First-principles data

[r²SCAN+rVV10] hydroxylated α-cristobalite SiO2(101) with 4.9 single silanols per nm², reaction O-V(NMe2)3* + H2O + H2O → O-V(NMe2)2(OH)* + HNMe2 + H2O (co-reactant's ligand exchange; following O-H* + V(NMe2)4 → O-V(NMe2)3* + HNMe2; the grafted V is bonded to one O of the surface), 1.63 nm² cell (remark: the reference surface isn't in its lowest form; the reference surface relaxed to a lower form): Bader charge of the reacting V atom at the transition state = 1.98 e, Bader charge of the reacting N atom at the transition state = -1.17 e